Simulation summary

Sr<sub>2</sub>Au<sub>2</sub>Ge<sub>3</sub> (No. 63) | mBEEF (remark: doubtful: it includes the strain energy of another functional's geometry) | formation energy -0.60 eV/atom
MnRh<sub>6</sub>Al<sub>5</sub> (No. 65) | HSE06 (remark: doubtful: it includes the strain energy of another functional's geometry) | formation energy -1.27 eV/atom
ordered ScSi<sub>1.5</sub>Ge<sub>1.5</sub> (No. 12) | WC (remark: doubtful: it includes the strain energy of another functional's geometry) | formation energy -0.44 eV/atom
TiPt<sub>5</sub> (No. 65) | TM (remark: doubtful: it includes the strain energy of another functional's geometry) | formation energy -0.61 eV/atom
SrAuBiSe<sub>3</sub> (No. 11) | HSE06 (remark: doubtful: it includes the strain energy of another functional's geometry) | formation energy -0.86 eV/atom
LaScNi<sub>4</sub> (No. 191) | GGA-PBEsol | formation energy -0.31 eV/atom
ordered GaP<sub>0.75</sub>Sb<sub>0.25</sub> (No. 121) | optPBE-vdW (remark: doubtful: it includes the strain energy of another functional's geometry) | formation energy -0.31 eV/atom
Pt<sub>2</sub>CoNi<sub>3</sub>Cu<sub>2</sub>Ru<sub>8</sub> (No. 107) | SevenNet-l3i5 (machine-learned potential) | formation energy 0.20 eV/atom
VCr<sub>8</sub> (No. 139) | PET-OMat-S (machine-learned potential) | formation energy -0.03 eV/atom
ordered MoAs<sub>1.5</sub>P<sub>0.5</sub> (No. 1) | r²SCAN | formation energy -0.31 eV/atom
Nb<sub>3</sub>VTe<sub>8</sub> (No. 166), isolated sheet, thickness 1 layer | r2SCAN+D3(BJ) (remark: not the ground state) | formation energy -0.39 eV/atom
Zr<sub>2</sub>CrZn (No. 123) | LDA (remark: doubtful: it includes the strain energy of another functional's geometry) | formation energy -0.03 eV/atom